Calculated properties

formula, symmetry, theory, remark, energy of formation [eV/atom]
Ga4PBi3, R3m, MS0, doubtful: it includes the strain energy of another functional's geometry, 0.01
Fe3Pt2Pd3, P-4m2, revTPSS, doubtful: it includes the strain energy of another functional's geometry, -0.12
TeAsBr, P3m1, r²SCAN+rVV10, -, -0.35
C18H12Cl4, P-1, TM, doubtful: it includes the strain energy of another functional's geometry, -0.05
Ca3MgSi6, Pm, HSE06, -, -0.08
Co3Ni5, Pmm2, SevenNet-0 (machine-learned potential), -, 0.03
Nb9S8, P1, PBEsol, -, -1.03
Sb9Se4S2, P-1, r²SCAN, -, -0.13
Ta6CN5, Amm2, optPBE-vdW, -, -1.15
InAl3P3As, Pmm2, r²SCAN, -, -0.61
CrPt9Au2, P4/mmm, HSE06, doubtful: it includes the strain energy of another functional's geometry, -0.10
AlB6P7, R3, PET-OMat-S (machine-learned potential), -, -0.33